{"formula": "bare Ru(0001) surface", "case": "surface Ru atom (bonded to 9 Ru, and to Cl of the adsorbate; level with the adsorbate-free surface's top heavy atom; one of 4 alike) beside reacted SiMe2Cl2 (split into C2H6ClSi (on Ru) and Cl (on Ru)), coverage 0.99 per nm²", "xc": "r2SCAN on r2SCAN+rVV10 geometries", "remark": "other products may be lower", "Bader charge on Ru in the ground state [e]": 0.09, "final-state Bader charge of Ru, including the core-hole charge [e]": -0.19}